DFT results

r2SCAN molecular dynamics predicts that the recoil ejection of Si(OH)2 from the surface of amorphous SiO2 with 2.1 OSiMe3/nm² and 2.1 OH/nm² (outward-normal kick to Si(OH)2 (2× Si-O surface bonds, Si at −4.83 Å relative to the highest atom), 1.45 nm² cell area, 0 K, one trajectory, 17.43 eV recoil, fragment comprising the kicked atoms and ligands that remained bound to them, less any that dissociated) (remark: may be off, as the trajectory didn't conserve energy well; a learned potential made the glass) has a magnetic moment within the departing fragment's atomic spheres (at 7.37 fs) of 0.00 μB, a magnetic moment within the departing fragment's atomic spheres (at 14.98 fs) of 0.00 μB, a magnetic moment within the departing fragment's atomic spheres (at 24.79 fs) of 0.00 μB, a magnetic moment within the departing fragment's atomic spheres (at 35.83 fs) of 0.00 μB, a magnetic moment within the departing fragment's atomic spheres (at 49.29 fs) of 0.00 μB and a magnetic moment within the departing fragment's atomic spheres (at 65.87 fs) of 0.00 μB.
r2SCAN molecular dynamics predicts that the recoil ejection of Ga(OH) from the surface of rearranged amorphous InGaZnO4 with OH (outward-normal kick to Ga(OH) (3× Ga-O surface bonds, Ga at −2.48 Å relative to the highest atom), 1.16 nm² cell area, 0 K, one trajectory, 16.61 eV recoil, fragment comprising the kicked atoms and ligands that remained bound to them, less any that dissociated) (remark: may be off, as the trajectory didn't conserve energy well; a learned potential made the glass) has a magnetic moment within the departing fragment's atomic spheres (at 82.23 fs) of 0.00 μB, a magnetic moment within the departing fragment's atomic spheres (at 100.23 fs) of 0.00 μB, a magnetic moment within the departing fragment's atomic spheres (at 121.23 fs) of 0.00 μB, a magnetic moment within the departing fragment's atomic spheres (at 143.43 fs) of 0.00 μB, a magnetic moment within the departing fragment's atomic spheres (at 172.35 fs) of 0.00 μB and a magnetic moment within the departing fragment's atomic spheres (at 205.35 fs) of 0.00 μB.